Simulation summary

[optB88-vdW] TiHfCSi [No. 26]: average DOS within approximately ±0.4 eV of the Fermi level = 0.364 states/eV per atom
[PBEsol] Sn₃CGe₂ (112̄0) [No. 156], 6.1 Å thick film: work function = 4.5 eV
[SevenNet-0 (machine-learned potential)] Li₆SbBi [No. 166], Sn substitutional on Bi, -0.5% biaxial strain in the (0001) plane (cubic {111}), 1 in 4 substituted: ΔE_sub = 0.6 eV
[PBEsol] nickel copper silicide (NiCuSi) [No. 216], (110) slab, 5.7 Å thick film: work function = 4.7 eV